DFT results

formula, symmetry, functional, volume [Å³ per atom]
La3FeWO9, "P6_3, hexagonal", PBE+U, 15.2